We ran HISS on V_O defect in the interface region of a-SiO2 on a-InGaZnO4, interface model 2 (d = 0.4 Å from interface 1 into a-SiO2, first shell 2 In / 1 Si) (remark: one site in one model; includes a wider rearrangement of the stack; the same calculation in HSE06 missed its lab check) and found that its (+2/0) charge transition level above the a-InGaZnO4 VBM is 2.11 eV.
When V_O with 2 N substituting for 2 adjacent O, near the amorphous Al2O3/amorphous InGaZnO4 interface (in the amorphous Al2O3, 5.1 Å away from interface 1) is calculated with TASK (remark: one site in one model; the defect moves or rebonds away from this site; includes a wider rearrangement of the stack; the same calculation in HSE06 missed its lab check), the (+2/0) charge transition level above the a-InGaZnO4 VBM is 1.13 eV.